{"formula": "Br₄CoCr₃Te₄", "sg": "P1", "xc": "r²SCAN+rVV10", "remark": "doubtful: it includes the strain energy of another functional's geometry", "energy of mixing ΔE_mix (reference states: CoTeBr and CrTeBr, both in space group C2/m) [meV/atom]": 18.94}